With r²SCAN+rVV10, we obtain for SrIn2Se4 [Fddd, no. 70] a modulus of rigidity of 19 GPa and a Young's modulus of 48 GPa. With r2SCAN meta-GGA, we obtain for LiBaLuS3 [C2/m] a net magnetization of 0.0 μ_B/atom. With HSE06 hybrid DFT, we obtain for zinc thiogallate (ZnGa2S4) [P-42m, no. 111] a ΔH_f of -0.9 eV per atom. Calculations on K3AsSe3 [P213, no. 198] with r²SCAN+rVV10 yield an atomic volume of 32 Å³/atom.